Calculated properties

BaLaAgS₃ (space group Cmcm), +3% uniaxial strain along [001]
functional: DFT-HSE06
longest S bond length in the first coordination shell: 3.138 angstrom
avg. transverse strain εT: -0.630 %

Cd₂Zn₄SeS₅ (space group P1), +2% uniaxial strain along [001]
functional: DFT-r2SCAN
longest S bond length in the first coordination shell: 2.556 angstrom
avg. transverse strain εT: -0.635 %

Rb₂PdS₂ (space group Immm), -0.5% uniaxial strain along [100]
functional: DFT-r2SCAN
longest S bond length in the first coordination shell: 2.386 angstrom
avg. transverse strain εT: 0.134 %

In3AlS6 (space group Cm), at 2 GPa
functional: HSE06+D3
longest S bond length in the first coordination shell: 2.903 angstrom
volume change: -5.664 %

Cu₂ZnGeTe₃S (space group Cm), +3.6% uniaxial strain along [010]
functional: DFT-r2SCAN
longest S bond length in the first coordination shell: 2.395 angstrom
avg. transverse strain εT: -1.026 %

Zr2TiSSe5 (space group Cm), at 2 GPa
functional: r²SCAN+D3(BJ)
longest S bond length in the first coordination shell: 2.534 angstrom
volume change: -5.104 %

MgPb5SSe5 (space group P2/m), +3% biaxial strain in the (001) plane
functional: DFT-HSE06
longest S bond length in the first coordination shell: 3.062 angstrom
relative change in the (001) interplanar spacing: -2.839 %